Computed values

[vdW-DF-C09] InLuSc2Se8Tl4 (space group C2/m, No. 12) (remark: doubtful: it includes the strain energy of another functional's geometry): energy of mixing ΔE_mix (reference states: LuScTl2Se4 and InScTl2Se4, both in space group P2/m) = 5.797 meV atom⁻¹